{"formula": "MgZnTe2", "sg": "I-42d", "case": "(110) surface, 15.5 Å film", "xc": "HSE06 hybrid DFT", "γ_surf [J/m2]": 0.31}
{"formula": "Mg3TiRh4", "sg": "R-3m", "case": "(10-10) surface, 3.8 Å film", "xc": "DFT (PBEsol)", "γ_surf [J/m2]": 2.04}
{"formula": "Cd₄HgSe₅ (cadmium mercury selenide)", "sg": "I4̄m2", "case": "(100) slab, t_film = 6.5 Å", "xc": "DFT (PBEsol)", "γ_surf [J/m2]": 0.34}
{"formula": "Y₂N (yttrium nitride)", "sg": "R3̄m", "case": "(101̄1) slab, t_film = 8.9 Å", "xc": "MS0", "remark": "doubtful: it includes the strain energy of another functional's geometry", "γ_surf [J/m2]": 1.26}
{"formula": "intermetallic Mg₂IrZn₂", "sg": "C2/c", "case": "(110) slab, t_film = 8.5 Å", "xc": "r2SCAN meta-GGA", "γ_surf [J/m2]": 1.05}
{"formula": "intermetallic CoCu₂Al₄", "sg": "Cm", "case": "(010) slab, t_film = 4.1 Å", "xc": "r2SCAN meta-GGA", "remark": "doubtful", "γ_surf [J/m2]": 1.58}
{"formula": "barium hafnium sulfide", "sg": "R3̄c", "case": "(101̄0) slab, t_film = 8.1 Å", "xc": "r2SCAN meta-GGA", "γ_surf [J/m2]": 0.57}
{"formula": "intermetallic TiNb₂Cu", "sg": "P4mm", "case": "(110) slab, t_film = 4.6 Å", "xc": "HSE06 hybrid DFT", "remark": "doubtful: it includes the strain energy of another functional's geometry", "γ_surf [J/m2]": 2.06}
{"formula": "LiAg3Ru2O6", "sg": "C2/m", "case": "(010) surface, 13.3 Å film", "xc": "PET-OMat-S (machine-learned potential)", "γ_surf [J/m2]": 0.99}
{"formula": "Ba2SrPd", "sg": "Immm", "case": "(010) surface, 12.1 Å film", "xc": "rev-vdW-DF2", "remark": "doubtful: it includes the strain energy of another functional's geometry", "γ_surf [J/m2]": 0.43}
{"formula": "InSnSb (indium tin antimonide)", "sg": "P3m1", "case": "(112̄0) slab, t_film = 8.6 Å", "xc": "DFT (PBEsol)", "γ_surf [J/m2]": 0.48}
{"formula": "intermetallic PdAuSn", "sg": "I4mm", "case": "(110) slab, t_film = 10.0 Å", "xc": "DFT-LDA", "remark": "doubtful: it includes the strain energy of another functional's geometry", "γ_surf [J/m2]": 0.76}
{"formula": "intermetallic Pt₅Cu₄", "sg": "I4/mmm", "case": "(100) slab, t_film = 16.1 Å", "xc": "MEAM (force field)", "γ_surf [J/m2]": 1.71}
{"formula": "CoCrP₂ (cobalt chromium phosphide)", "sg": "P2₁/m", "case": "(010) slab, t_film = 9.2 Å", "xc": "PET-OMat-S (machine-learned potential)", "γ_surf [J/m2]": 1.79}
{"formula": "intermetallic VIr₂Zn", "sg": "P4/mmm", "case": "(110) slab, t_film = 9.9 Å", "xc": "HSE06 hybrid DFT", "remark": "doubtful: it includes the strain energy of another functional's geometry", "γ_surf [J/m2]": 2.57}
{"formula": "intermetallic MgYAl₄", "sg": "Immm", "case": "(100) slab, t_film = 11.2 Å", "xc": "HSE06 hybrid DFT", "remark": "doubtful: it includes the strain energy of another functional's geometry", "γ_surf [J/m2]": 1.14}
{"formula": "ScCuSSe", "sg": "C2/m", "case": "(100) slab, t_film = 12.4 Å", "xc": "HSEsol", "remark": "doubtful: it includes the strain energy of another functional's geometry", "γ_surf [J/m2]": 0.37}
{"formula": "ScZrN₂ (scandium zirconium nitride)", "sg": "P4/mmm", "case": "(110) slab, t_film = 6.8 Å", "xc": "PET-OMat-S (machine-learned potential)", "γ_surf [J/m2]": 1.24}
{"formula": "Au2Zn2In", "sg": "I4/mmm", "case": "(100) surface, 9.2 Å film", "xc": "DFT (PBEsol)", "γ_surf [J/m2]": 0.94}
{"formula": "intermetallic SrMgZn", "sg": "P4/nmm", "case": "(101) slab, t_film = 7.9 Å", "xc": "MACE-MPA-0 (machine-learned potential)", "γ_surf [J/m2]": 0.63}
{"formula": "TiVMoCo", "sg": "F-43m", "case": "(110) surface, 8.4 Å film", "xc": "HSE06 hybrid DFT", "remark": "doubtful: it includes the strain energy of another functional's geometry", "γ_surf [J/m2]": 2.91}
{"formula": "calcium hexafluorotitanate", "sg": "C2/m", "case": "(010) slab, t_film = 11.6 Å", "xc": "PET-MAD-S 1.6 (machine-learned potential)", "γ_surf [J/m2]": 0.57}
{"formula": "Hf₂TiC₂ (hafnium titanium carbide)", "sg": "C2/m", "case": "(001) slab, t_film = 17.6 Å", "xc": "DFT (PBEsol)", "γ_surf [J/m2]": 2.24}
{"formula": "intermetallic TiMoAl₂", "sg": "Imm2", "case": "(010) slab, t_film = 12.6 Å", "xc": "HSE06 hybrid DFT", "remark": "doubtful: it includes the strain energy of another functional's geometry", "γ_surf [J/m2]": 2.00}